Compound; Space group; System; Theory; Remark; E_form [eV]
LiZrMn2Se6; P-3m1; neutral Li-on-Mn antisite, 30-atom cell, from the pure elements; r²SCAN+rVV10; -; 0.72
Tl2PbZrS4; C2/c; neutral Zr-on-Pb antisite, 32-atom cell, from the pure elements; r²SCAN+rVV10; doubtful: it includes the strain energy of another functional's geometry; -1.09
ZnY₂Sb₄; P4̄m2, No. 115; neutral antimony monovacancy (VSb) (site 2 of 3), 28-atom cell, μi = μi(pure element); SG4; doubtful: it includes the strain energy of another functional's geometry; 1.39
Zn₃Hg₂CdTe₆; Cm, No. 8; neutral mercury self-interstitial (Hgᵢ), 36-atom cell, μi = μi(pure element); hybrid DFT (HSE06); -; 1.79
In₄TlI₅; R3̄m, No. 166; neutral iodine monovacancy (VI) (site 3 of 3), 30-atom cell, μi = μi(pure element); SCAN; doubtful: it includes the strain energy of another functional's geometry; 2.82
Ca6ZnAl; C2/m; neutral Ca-on-Zn antisite, 32-atom cell, from the pure elements; DFT (r2SCAN); -; 0.65
Cu₂TiSb; P4/mmm, No. 123; neutral titanium-on-antimony antisite defect (TiSb), 32-atom cell, μi = μi(pure element); SG4; doubtful: it includes the strain energy of another functional's geometry; 1.44
tungsten tetraboride; P6₃/mmc, No. 194; neutral boron self-interstitial (Bᵢ), 40-site supercell, μ_W at the W-rich limit; DFT (PBEsol); -; 3.87
Rh₆YSi₄; P6̄m2, No. 187; neutral silicon monovacancy (VSi) (9-fold site), 33-atom cell, μi = μi(pure element); DFT (PBEsol); -; 4.67
CoMgK₂H₆; P3̄, No. 147; neutral potassium self-interstitial (Kᵢ), 30-atom cell, μi = μi(pure element); PET-OMat-S (machine-learned potential); -; 1.83
In₅As₂Sb₃; Cm, No. 8; neutral indium-on-antimony antisite defect (InSb) (site 1 of 2), 30-atom cell, μi = μi(pure element); DFT (r2SCAN); -; 1.64
Ga₃Ag₄MgSr₂; P4̄m2, No. 115; neutral gallium monovacancy (VGa) (4-fold site), 30-atom cell, μi = μi(pure element); PET-OMat-S (machine-learned potential); -; 1.12
Al₃In₃P₅As; P1, No. 1; neutral phosphorus monovacancy (VP) (site 2 of 5), 24-atom cell, μi = μi(pure element); hybrid DFT (HSE06); doubtful: it includes the strain energy of another functional's geometry; 3.33
caesium sodium bismuth chloride; Fm3̄m, No. 225; neutral chlorine monovacancy (VCl), 30-atom cell, μi = μi(pure element); DFT (LDA); doubtful: it includes the strain energy of another functional's geometry; 3.18
InIr₄Y₅; P4/mmm, No. 123; neutral iridium monovacancy (VIr) (8-fold site), 40-atom cell, μi = μi(pure element); DFT (PBEsol); -; 1.16
TiSn2PtSe8; P2/m; neutral Se vacancy (next to 1 Sn and 2 Ti), 24-atom cell, from the pure elements; SOGGA11; doubtful: it includes the strain energy of another functional's geometry; 0.98
AlIn₃Cu₄O₈; P3̄m1, No. 164; neutral indium monovacancy (VIn) (site 2 of 2), 48-atom cell, μi = μi(pure element); MACE-MPA-0 (machine-learned potential); -; 5.02
Sb₄SeTe₅; Cm, No. 8; neutral tellurium monovacancy (VTe) (site 1 of 5), 30-atom cell, μi = μi(pure element); PET-OMAD-S+D3(BJ) (machine-learned potential); -; 1.40
CoSrSi; P4/nmm, No. 129; neutral strontium monovacancy (VSr), 24-atom cell, μi = μi(pure element); hybrid DFT (HSE06); doubtful: it includes the strain energy of another functional's geometry; 2.50
Rb2VF4; I4/mmm; neutral F vacancy (next to 1 V), 28-atom cell, from the pure elements; DFT (r2SCAN); -; 6.36
AuKRbSb; Ama2, No. 40; neutral interstitial hydrogen (Hᵢ), 32-atom cell, μi = μi(pure element); r²SCAN+D3(BJ); -; 1.20
Ag9Al2Sn; P4/mmm; neutral Sn-on-Al antisite, 24-atom cell, from the pure elements; DFT (r2SCAN); -; 0.39
Pd₃YSe₄; Pm3̄n, No. 223; neutral interstitial oxygen (Oᵢ), 32-atom cell, μi = μi(pure element); DFT (r2SCAN); -; 1.93
RbMgIrCl6; P312; neutral Kr interstitial, 27-atom cell, from the pure elements; DFT (r2SCAN); -; 0.51
RuCaO₄; I4₁, No. 80; neutral interstitial copper (Cuᵢ), 24-atom cell, μi = μi(pure element); DFT (PBEsol); -; 0.26
SnPb₇S₆Se₂; P1̄, No. 2; neutral interstitial oxygen (Oᵢ), 32-atom cell, μi = μi(pure element); DFT (PBEsol); -; -0.31
La6Rh2CoPt; R3; neutral H interstitial, 30-atom cell, from the pure elements; hybrid DFT (HSE06); doubtful: it includes the strain energy of another functional's geometry; -0.57
MoZrSeTe₃; P3m1, No. 156; neutral molybdenum-on-zirconium antisite defect (MoZr), 24-atom cell, μi = μi(pure element); optB86b-vdW; doubtful: it includes the strain energy of another functional's geometry; 2.19
RhCu; I41/amd; neutral Rh-on-Cu antisite, 32-atom cell, Cu-rich; DFT (r2SCAN); -; -0.19
Sn₂TiZr₂Se₁₀; C2/m, No. 12; neutral selenium monovacancy (VSe) (next to 1 Ti and 2 Zr), 30-atom cell, μi = μi(pure element); MACE-MPA-0+D3(BJ) (machine-learned potential); -; 2.19
Ni₃IrGe₂; Pmc2₁, No. 26; neutral nickel monovacancy (VNi) (4-fold site), 24-atom cell, μi = μi(pure element); SevenNet-0 (machine-learned potential); -; 0.55
Al₂Au₄YMg; R3̄m, No. 166; neutral gold monovacancy (VAu) (14-fold site), 32-atom cell, μi = μi(pure element); hybrid DFT (HSE06); doubtful: it includes the strain energy of another functional's geometry; 0.91